First-principles data

Ru5PdGa5Pb (C2, monoclinic), closely spaced dopants / r²SCAN / minimum Pb–Pb separation: 3.071 Å
Sr4Pt2Cu6PbAs7 (Cm, monoclinic), pair arrangement: intermediate / r²SCAN / minimum Pb–Pb separation: 4.441 Å
Mg7PbGe4 (Imm2, orthorhombic), pair arrangement: intermediate / r²SCAN / minimum Pb–Pb separation: 5.094 Å
Mg5PbNb2Ir8 (Cmmm, orthorhombic), pair arrangement: intermediate / r²SCAN / minimum Pb–Pb separation: 4.436 Å